DFT-r2SCAN predicts that Hf2IrNi5 (No. 55) has a net spin moment with SOC of 0.27 μB per formula unit.

r2SCAN+rVV10 predicts that Cs2AgSbCl6 double perovskite (Fm-3m) has a rate of change of the band gap with pressure of -71.4 meV/GPa, a theoretical dE_g/d ln V of 2.30 eV, a theoretical direct-gap volume deformation potential a_V of 0.56 eV and a bulk modulus under hydrostatic loading of 32.2 GPa.

DFT-r2SCAN predicts that Sc3Pd4Ga2 (C2/m) has a 3d orbital population per Sc atom (occupied states) of 1.7, a scandium 3d band centre (filled states only, Fermi level at zero) of -2.37 eV, a 4d orbital population per Pd atom (occupied states) of 9.3, a palladium 4d band centre (filled states only, Fermi level at zero) of -3.69 eV, a 4s orbital population per Ga atom (occupied states) of 1.3 and a gallium 4s band centre (filled states only, Fermi level at zero) of -6.76 eV.

DFT-r2SCAN gives GeMn2Ru (No. 216) an interband part of Im ε(ω) at a photon energy of 3 eV of 17 and an interband part of Im ε(ω) at a photon energy of 5 eV of 9.8.

r2SCAN+rVV10 predicts that C12H8CuMo3N4O11 (No. 2) has a 2p orbital population per O atom (occupied states) of 4.7, a VBM-referenced center of mass of the occupied O 2p partial DOS of -3.27 eV, a 2p orbital population per N atom (occupied states) of 3.3, a VBM-referenced center of mass of the occupied N 2p partial DOS of -4.82 eV, a 1s orbital population per H atom (occupied states) of 0.7 and a VBM-referenced center of mass of the occupied H 1s partial DOS of -6.37 eV.

DFT-r2SCAN gives AuCNbTa (No. 160) an average Bader charge of Ta of 1.64 e, an average Bader charge of Nb of 1.36 e, an average Bader charge of Au of -1.02 e and an average Bader charge of C of -1.97 e.

r2SCAN+SOC predicts that Cs2F12In3Li (No. 166) has a valence-band spin-splitting energy of 0.00 meV, a valence-band spin-splitting coefficient α of 0.00 eV Å, a conduction band spin-splitting energy of 0.00 meV and a spin-splitting strength α in the conduction band of 0.00 eV Å.

r2SCAN+rVV10 gives Ca3PSb (No. 161) an average Bader charge of Ca of 1.42 e, an average Bader charge of Sb of -2.10 e and an average Bader charge of P of -2.16 e.

DFT-r2SCAN predicts that CaLi3N3V (No. 148) has an energy above hull (E_hull) of 21 meV atom⁻¹, a cohesive energy E_c of 4.27 eV atom⁻¹ and a theoretical density of 2.83 g/cm^3.

DFT-r2SCAN gives CHfInZr2 (No. 123) a 5p orbital population per In atom (occupied states) of 2.5, an indium 5p band centre (filled states only, Fermi level at zero) of -2.61 eV, a 2p orbital population per C atom (occupied states) of 3.3 and a carbon 2p band centre (filled states only, Fermi level at zero) of -3.75 eV.

DFT-r2SCAN gives Al4Ga2LaRh (No. 123) a bare conduction-electron plasma energy E_p of 4.68 eV, a lowest of the three principal unscreened plasma energies of 4.06 eV, an energy of the lowest-lying plasmon of 14.75 eV, a localised surface plasmon Q factor (−ε_1/ε_2) for 633 nm light of 0.07, an opaque-surface solar absorptance α_sol of 41 % and a daylight transmission at 10 nm thickness of 26 %.

r2SCAN+rVV10 gives Ba3InO (No. 221) a mean atomic volume of 33 A^3/atom.

DFT-r2SCAN gives Ba4RhO (Cmcm) an interband part of Im ε(ω) at a photon energy of 3 eV of 5.3 and an interband part of Im ε(ω) at a photon energy of 5 eV of 3.1.

DFT-r2SCAN predicts that Y6TeSe3S2 (C2/m) has a daylight transmission at 10 nm thickness of 64 %, a hyperbolic spectral bandwidth Δ(ħω) of 0.00 eV and a mean imaginary part of the interband dielectric function from 800 to 2500 nm of 25.

r2SCAN+rVV10 gives AgF6PSe3 (No. 12) an in-plane m_e* of 2.6 mₑ, a density of states effective mass for electrons of 2.7 mₑ, an effective density of states at the conduction band edge at room temperature of 1.1e+20 per cm³, a gap to the next-higher conduction band of 0.16 eV, an effective mass of a hole (m*_h) of 3.2 mₑ and an in-plane hole effective mass of 2.6 mₑ.

DFT-r2SCAN gives Mg3TiZr12 (No. 123) (remark: metallic, and in good metals electrons carry most of the heat) a B/G ratio of 2.04, a longitudinal speed of sound of 4.95 km/s, a transverse sound velocity of 2.69 km/s, a mean acoustic wave velocity of 3.01 km/s, a characteristic Debye temperature Θ of 318 K and a theoretical minimum κ_L of 0.72 W/mK.